Computed values

We ran r2SCAN molecular dynamics on the recoil ejection of Si from the surface of α-cristobalite SiO2(101) with 4.9 F per nm², then modified (O replaced by 2 F: 0.6 per nm²) (kick along the outward normal to the Si atom and not to its ligands, which has 2 Si-O and 2 Si-F bonds to the surface or its ligands and lies 1.00 Å below the highest atom, 1.63 nm² cell at 0 K) (remark: not checked against measurements) and found that its residual outward E_trans of escaped SiF₂ (est., E_recoil = 20.26 eV) is 1.87 eV.
When AlI₃ adsorbed on the (110) face of CoAl terminated by both aluminum and cobalt and already bearing 17.6 cobalt adatoms per square nanometer (cell cross-section 0.91 nm^2) is calculated with r2SCAN+rVV10//rev-vdW-DF2 (remark: the same calculation in rev-vdW-DF2 missed its lab check on clean surfaces; the energy of spin polarization is rev-vdW-DF2's; a pose with a barely broken bond is lower; close to its periodic image, so may depend on the cell's size; an adsorbate has partly split; an adsorbed state may be short-lived; it may split as it lands; a ligand has nearly left the adsorbed molecule; the slab's lower magnetic state isn't used), the E_ads (negative if bound) is -4.80 eV.
We ran HSE06 on r2SCAN geometries on an O atom (neighbours Ga at 1.85 Å (which has 3 O), Zn at 1.87 Å (4 O), In at 2.05 Å (5 O); 3.52 Å from the defect) at an O vacancy holding one H (charge -1; as H on metal; the missing O was bonded to 1 In, 2 Ga and 1 Zn; nearest metals Zn at 1.9 Å, Ga at 1.9 Å, In at 2.5 Å, Ga at 2.9 Å and Ga at 3.1 Å) in amorphous form of InGaZnO₄ (remark: such values missed their lab check; a learned potential made the glass; it may ionize in a larger cell; metals trap two of the electrons, and in HSE06 such forms are almost never as stable as charge +1; includes a lasting rearrangement of the glass; the sign means little, as η is near 1) and found that its ¹⁷O quadrupolar coupling constant C_Q is 4.77 MHz and its electric field gradient asymmetry parameter is 0.90.
We ran DFT-LDA on Gd-doped tetragonal (P42/nmc) ZrO₂ with Gd on 12.5% of cation sites and compensating vacancies on 3.12% of O sites (coherent with the (111) plane of the polar phase at 0% biaxial strain, in its own most stable orientation, one SQS supercell (Zr₂₈Gd₄O₆₂)) (remark: the same calculation in r2SCAN+rVV10 missed its lab check; a more distorted form of the stress-free polar phase is lower; the tetragonal cell is distorted, and is tetragonal only on average) and found that its total energy difference with respect to the Pca2_1 ferroelectric film is -66.0 meV per formula unit.
We ran rev-vdW-DF2//r2SCAN+rVV10 on the removal of one surface atom as GaBr3(g) on initially bare GaN(10-10), after adsorbing 6.1 HBr per nm² (0.99 nm² cell) (remark: not checked against measurements; an upper bound) and found that its minimum removal energy over the sites sampled, any ligands coming from the surface is 4.37 eV.
We ran ωB97M-V/C-PCM//B3LYP-D4 on the cleavage of the Si-N bond in Si(NH₂)₂(OH)-NHSiH₃ (Si3N4 cluster model) by aqueous HF in the presence of acetic acid (3 more waters included explicitly, 1 mol dm⁻³ etchant with its components already associated, proceeds associatively) (remark: this method missed its lab check; the change with temperature is unreliable; probably overstates the barrier, as another protonated group would leave first; ωB97M-V's Si-N barriers are far below those from measured etch rates) and found that its log10(k_Eyring/s⁻¹) per bond at 80 °C with 1 mol/L pre-associated etchant is 7.4.
We ran PBEsol + Landauer transport on substitutional Ni (on Si) at the (113) twin interface in Strukturbericht C54 TiSi₂ (1.4 nm⁻² solute, setting a < b < c) (remark: the same calculation in r2SCAN missed its lab check on pure metals' clean boundaries; may not be converged) and found that its solute-induced increase in specific grain boundary resistance is 0.14 fΩ m², its resistance–area product (RA) is 1.79 fΩ m², its mean probability of electron backscattering at the interface is 51.9 % and its Landauer conductance per unit cross-sectional area is 0.2890 ×10¹⁵ S/m².
When interstitial H next to Ga incorporated on the Si sublattice in 4H-carborundum (P6₃mc, No. 186) (4H, q = 0, Si site (4 × C at 1.89–1.90 Å)) is calculated with r²SCAN (remark: such values missed their lab check), the initial-state C 1s BE shift vs. pristine bulk (one atom, 1.7 Å from defect center) is 0.50 eV, the initial-state C 1s BE shift vs. pristine bulk (one atom, 1.9 Å from defect center) is -0.18 eV, the C 1s core-electron binding energy shift ΔCEBE referenced to defect-free bulk (initial-state model, mean of 2 atoms at a distance of 2.4 Å from the defect centre) is -0.21 eV, the Si 2p core-electron binding energy shift ΔCEBE referenced to defect-free bulk (initial-state model, mean of 2 atoms at a distance of 2.8 Å from the defect centre) is 0.04 eV, the initial-state Si 2p core-level binding energy shift relative to the pristine crystal, averaged over 2 atoms at 2.9 Å from the defect center (lower value of 2 inequivalent site types at that distance) is -0.08 eV and the Si 2p BE shift vs. defect-free bulk in the initial-state approximation (single atom 2.9 Å from the defect centre, higher-valued of 2 environments at this distance) is 0.22 eV.
When an O atom (bonded to 2 In, 1 Ga and 1 Zn; 3.57 Å from the defect) at interstitial H (charge -1; as H on metal; nearest metals Ga at 1.7 Å, Zn at 2.2 Å, In at 2.2 Å, Zn at 2.8 Å and In at 3.1 Å) in amorphous In-Ga-Zn oxide (In:Ga:Zn = 1:1:2) is calculated with r²SCAN (remark: not checked against measurements; a learned potential made the glass; usually not the lowest form at this charge; without the cell's charged background, about 0.2 eV higher per unit of positive charge; with the core hole its sign may differ), the initial-state O 1s core-level shift (CLS) from the mean O binding energy in the defect-free film is -0.33 eV and the O 1s binding energy shift in the initial-state approximation, relative to the same atom without the defect is -0.17 eV.
When Si migration by the vacancy mechanism in IrO2 (P42/mnm) (on Ir's site, paired with a vacancy of Ir) is calculated with r²SCAN (remark: not checked against measurements), the impurity–vacancy binding energy (positive if attractive) is 0.02 eV.
When Nb (Im-3m) (in shear on (110) along [001], other stresses relaxed) is calculated with r²SCAN, the strain energy at 1.4% shear strain is 0.1 meV atom⁻¹ and the strain energy at 2.4% shear strain is 0.3 meV atom⁻¹.
We ran RPBE//rev-vdW-DF2 on (CH₃)₃CNH₂* dissociation to CH₃C(CH₂)(CH₃)NH₂* and H* on the Mo(110) surface at a Cp precoverage of 2.3 nm⁻² (cell cross-section 1.75 nm^2) (remark: the reactant is unbound in this method, so this means little) and found that its forward activation barrier from the adsorbed reactant is 1.03 eV.
We ran RPBE on ZrN (Fm-3m) (in tension along [110], other stresses relaxed) and found that its σ_true (tension, ε = 15%) is 34.0 GPa, its σ_true (tension, ε = 17.5%) is 36.7 GPa and its σ_true (tension, ε = 20%) is 38.6 GPa.
We ran r²SCAN on an O atom (bonded to 2 Ga; to 3 Ga without the defect; 1.91 Å from the defect) at interstitial H (charge +1; as a hydroxyl; nearest metals Ga at 2.4 Å, Ga at 2.5 Å, Ga at 2.5 Å, Ga at 2.6 Å and Ga at 3.0 Å) in amorphous form of Ga₂O₃ (remark: not checked against measurements; a learned potential made the glass; without the cell's charged background, about 0.2 eV higher per unit of positive charge; with the core hole its sign may differ) and found that its initial-state O 1s core-level shift (CLS) from the mean O binding energy in the defect-free film is -0.06 eV and its O 1s binding energy shift in the initial-state approximation, relative to the same atom without the defect is -0.07 eV.
We ran RPBE//r2SCAN+rVV10 on the etch step *Al + *OH + HF(g) + NH3(g) → *Al-F + H2O(g) + NH3(g) (HF turning OH into H2O, with NH3 as the proton's relay) on alpha-Al₂O₃(11̄02) bearing 4.1 terminal OH/nm² and 4.1 bridging OH/nm² (supercell cross-section 1.22 nm²) (remark: not checked against measurements; a better way to the gas may need less) and found that its total desorption energy of the two gaseous products is 1.60 eV.
When the reaction Zr* + 4 F* + 4 H2O(g) → Zr vacancy + Zr(OH)4(g) + 4 HF(g) at a top Zr atom (originally bonded to 6 F) on (100) face of β-ZrF₄ (1.54 nm^2 surface supercell) is calculated with r2SCAN+rVV10 (remark: this method missed its lab check on which materials etch), the ΔE_overall per atom removed is 5.84 eV.